formula & case & theory & remark & quadrupole coupling C_Q of ¹⁷O [MHz] & field-gradient asymmetry η \\
\hline
InGaZnO₄ in a low-density amorphous state at 5.53 g/cm³ & O atom (bonded to 1 In, 1 Ga and 1 Zn; 2.75 Å from the defect) at an O vacancy holding two H (charge +2; as one H on metal and a hydroxyl; the missing O was bonded to 2 In and 1 Zn; nearest metals In at 2.1 Å, In at 2.1 Å, Zn at 2.6 Å, Zn at 3.6 Å and Zn at 3.6 Å) & r2SCAN & such values missed their lab check; a learned potential made the glass & 5.37 & 0.45 \\